Computed values

TASK on r2SCAN geometries predicts that 4H-SiC (P63mc) with Be on 2.78% of the Si sites (1.3×10²¹ cm⁻³) (periodic array of neutral dopants, site beside 4 C (hexagonal), at the undoped r2SCAN lattice, site symmetry 3m, no spin-orbit coupling) (remark: not checked against measurements; another form is close in energy, and other methods may prefer it) has a Be character of the CBM of 0.2 % and a difference in conduction band edge energy between spin channels (minority minus majority) of 0.004 eV.